DFT results

| Crystal | Case | Functional | Remark | Result |
|---|---|---|---|---|
| methylated a-SiO2 (SiOCH model) with 2.8 Si-CH3 and 1.4 OH per nm² | reaction O-H* + Hf(NO3)4 → O-Hf(NO3)3* + HNO3, 1.45 nm² cell | r2SCAN+rVV10 | not checked against measurements; one patch of a glass that a learned potential made; other bonds change too; the product isn't quite the equation's; the slab may have a lower form | reaction energy between isolated reactants and isolated products -0.14 eV |
| gaseous NbI4 | name: niobium tetraiodide | ωB97M-V//ωB97X-D3(BJ) | - | E(cation, optimized) − E(cation, neutral geometry) -0.03 eV; anion energy change on optimisation from the neutral molecule's geometry -0.38 eV |
| isolated slab with 8 metal-atom layers built from bulk P21/c Hf0.5Zr0.5O2 in the (011) orientation | Hf and Zr in alternate planes, with 3 H2O taken up on each face per 38 Å² cell | r2SCAN+rVV10 | not checked against measurements; sensitive to the arrangement of H | avg. bond length (cation layer no. 7 from the higher-vacuum-level surface) 2.120 Å; avg. bond length (cation layer no. 8 from the higher-vacuum-level surface) 2.133 Å |
| amorphous ternary oxide containing indium and zinc in a mole ratio of 1 to 2 | O atom (bonded to 2 In and 2 Zn at 2.11 to 2.19 Å), defect-free, quenched sample 2 | r2SCAN with semicore states | such values missed their lab check; a learned potential made the glass | ¹⁷O quadrupolar coupling constant C_Q -3.54 MHz |